DFT (LDA) gives the (11-20) surface of wurtzite SiGe in P63mc (3.9 Å film, hydrogen-capped) a calculated bandgap of 2.96 eV. Measurements on Si0.5Ge0.5 (alloy, amorphous) find an optical gap of 1.45 eV (film, hydrogenated a-Si,Ge:H, about 50 at.% Ge, glow discharge, Tauc plot).